Computed values

Si, aluminum on a lattice site paired with zinc on a lattice site (Al_Si–Zn_Si), charge 0, spin 1/2, about Cs symmetry, nucleus: Si with 1 Zn at 2.32 Å and 3 Si at 2.33 to 2.36 Å, 4.06 Å from the atom with the most spin
functional: r2SCAN on HSE06 geometries
remark: the cell is far too small for this state; rough, as it's sensitive to the k-mesh; the isotropic part lacks core polarization
isotropic hyperfine interaction with the ²⁹Si nucleus: 8.02 MHz
anisotropic HF interaction constant b for ²⁹Si (defined by A∥ = a + 2b): -1.42 MHz